Calculated properties

formula, space group, case, method, remark, volume per atom [Å³ per atom]
zinc blende BeS, #216, (110)-plane biaxial strain: +2%, mBEEF, -, 14.8
hexagonal Sc4SbGaN2, #187, -, r²SCAN, -, 16.3
tetragonal BaZnSi3, #107, -, r²SCAN+SOC, -, 20.6
Mo2Ru2CoIrSi6, Fmm2, -, HISS, -, 14.8
hexagonal Pt2B, #194, -, rMS-RPBEl, -, 12.6
Ga5Al2P3Sb4, R3m, +3% biaxial strain in the (0001) plane, PBEsol, -, 26.0
Ba2OsBiO6, R-3, -0.75% uniaxial strain along [1-100], SOGGA, "not the ground state; doubtful: the cells may differ in a second way, such as a distortion that only some of them made, so their differences needn't come from the stated change", 15.1
trigonal Ga2AlBP4, #156, -, GFN1-xTB (tight binding), -, 19.6
SrCu2SiS4, I-42m, +1.2% biaxial strain in the (001) plane, SevenNet-0 (machine-learned potential), -, 19.9
hexagonal N, #194, -, HSE06+D3, doubtful: two programs disagree under rev-vdW-DF2, 21.6
trigonal BaSr2ZrAl2O9, #164, (0001)-plane biaxial strain: +1%, HSE12+SOC, -, 12.3
orthorhombic Pt4AgTi4Cu, #25, -, MACE-MPA-0 (machine-learned potential), -, 15.6
Ti2RuSi2, Immm, +1.6% biaxial strain in the (001) plane, TM, -, 14.9
GeSi4, Imm2, -, r²SCAN, -, 20.6
cubic RbBaHgSb, #216, -, PBEsol, -, 35.8
monoclinic Y6P3TeS2, #12, -, r²SCAN, -, 23.4
B2Al2NP3, C2, -, HSE06, -, 13.2
orthorhombic V5Ni, #65, 1.5 GPa, PET-OMat-S (machine-learned potential), -, 12.9
hexagonal TlGaSSe, #186, (0001)-plane biaxial strain: +1.2%, rVV10, -, 27.5
cubic TiAgZnAl, #216, -, SevenNet-l3i5 (machine-learned potential), -, 16.2
trigonal HfSnS4, #164, -, vdW-DF-cx, -, 22.0
rhombohedral CdNiC2O6, #148, -, r²SCAN+rVV10, -, 10.0
Ta2Ge, I4/mmm, -, SOGGA, -, 16.6
RbAuH2I4, I222, -, MACE-MPA-0 (machine-learned potential), -, 35.5
monoclinic Cs2Li3I5, #12, 8 GPa, PET-MAD-S 1.6 (machine-learned potential), -, 28.7
rhombohedral V5Cr3, #155, -, r²SCAN, -, 12.7
orthorhombic HfTi2Ru3Fe3Ge3, #44, -, r²SCAN, -, 13.3
In5P2As2Sb, I-4m2, -, PBEsol, -, 28.2
cubic Ca6GeO8, #225, -, rigid-ion Morse (force field), -, 13.9
orthorhombic TiZrTa2N4, #25, -, MACE-MPA-0 (machine-learned potential), -, 10.7
tetragonal TaVPd2Si4, #123, -, PET-MAD-S 1.6 (machine-learned potential), -, 13.7
tetragonal NiTaO4, #119, -, HISS, "doubtful: a missing or small moment may come from starting with too little spin, or none", 11.2